Simulation summary

Formula	Space group	Method	E_form [eV per atom]
SrCaAl	P4/nmm	DFT-PBEsol	-0.07
Pb4CdSe5	R-3m	PET-OMAD-S (machine-learned potential)	-0.52
Nb4InC2S	P-6m2	SevenNet-l3i5 (machine-learned potential)	-0.66
Ca2Cu2AsSb	P-6m2	MACE-MPA-0 (machine-learned potential)	-0.72